DFT results

Q: What does r2SCAN+U give for BaAg2CuF6 (space group P21/c)?
A: The theoretical Eg^dir is 2.10 eV.

Q: What does DFT (r2SCAN) give for Sc3FeB7 (space group Cmcm)?
A: The site-resolved magnetic moment (Fe) is 0.21 Bohr magnetons.

Task: estimate the DFT (r2SCAN) result for tetragonal Ti5MoRh4 (space group P4/mmm, tetragonal).
Answer: CIE L* 77, a* coordinate in CIELAB color space 0.00, b* (CIELAB color) 3 and colour coordinate C* (CIELAB) 3

Q: What does r2SCAN shifted to the HSE06 gap give for Ac2AgSbO6 (space group C2/m)?
A: The n (E ∥ b, λ = 589 nm) is 2.06, the refractive index at 589 nm in a direction 10° from the a axis is 2.06 and the refractive index (589 nm, 22° from c) is 2.10.

Q: What does DFT (r2SCAN) give for NpIr2P2 (space group P4/nmm)?
A: The ρλ along the worst axis is 59.3 ×10⁻¹⁶ Ω m².

Q: What does r2SCAN+rVV10 give for triclinic FeB12H12 (space group P-1, triclinic)?
A: The effective hole mass parallel to b is 4.6 m_e.

Task: estimate the DFT (r2SCAN) result for orthorhombic Ca2Ir3In9 (space group Cmcm, orthorhombic).
Answer: average Bader charge of Ca 1.35 e, average Bader charge of Ir -1.42 e and average Bader charge of In 0.17 e

Task: estimate the r2SCAN+rVV10 result for monoclinic Rb2Na2P2Se6 (space group C2/m, monoclinic).
Answer: energy spacing of the two uppermost valence bands 0.26 eV

Task: estimate the DFT (r2SCAN) result for tetragonal Ti4CuGa5 (space group P4/m, tetragonal).
Answer: magnitude of the Cu quadrupole coupling constant 10.0 MHz and frequency of the uppermost Cu NQR line 5.01 MHz

Q: What does DFT (r2SCAN) give for orthorhombic DyWB4 (space group Pbam, orthorhombic)?
A: The electric field gradient Vzz at W is -9.66 ×10²¹ V/m² and the electric field gradient asymmetry η at the tungsten nucleus is 0.04.

Task: estimate the r2SCAN+rVV10 result for triclinic C12H9Cl2N3O4 (space group P-1, triclinic).
Answer: volume 10 Å^3/atom

Task: estimate the DFT (r2SCAN) result for cubic Ti2NiIr (space group Fm-3m, cubic).
Answer: dNN(Ti–Ir) 2.64 Å and dNN(Ti–Ni) 2.64 Å